Computed values

With DD-RSH-CAM, we obtain for Ir on Ce's site in ceria (CeO2) in Fm-3m (remark: this charge state isn't settled) a r_min(Ir–O), charge state q = -2 of 1.97 Å, a distance of the Ir atom from the lattice site, charge -2 of 1.28 Å, a r_min(Ir–O), charge state q = -3 of 2.02 Å and a distance of the Ir atom from the lattice site, charge -3 of 1.41 Å.
Calculations on Ir_Ba in tetragonal perovskite barium titanate with HSE (remark: the perfect host is probably unstable at 0 K) yield a r_min(Ir–O), charge state q = +5 of 1.66 Å, a distance of the Ir atom from the lattice site, charge +5 of 0.98 Å, a r_min(Ir–O), charge state q = +4 of 1.71 Å, a distance of the Ir atom from the lattice site, charge +4 of 0.97 Å, a r_min(Ir–O), charge state q = +3 of 1.91 Å and a distance of the Ir atom from the lattice site, charge +3 of 0.97 Å.